We ran PBEsol ΔSCF on r2SCAN+rVV10 geometries on a surface W atom (bonded to 10 W, and to F of the adsorbate; 1.2 Å below the adsorbate-free surface's top heavy atom) beside reacted MoF6 (split into F5Mo (on O and W) and F (on W)) on W(110) with half a monolayer of O adsorbed at three-fold hollows in a (2×1) pattern (surface concentration Γ = 0.88 nm⁻²) (remark: its lab check passed, but had no case like this; other products may be lower) and found that its BE(W 4f7/2) relative to the Fermi edge with single-line experimental calibration is 31.32 eV and its ΔEB(W 4f7/2) relative to the substrate line is -0.08 eV.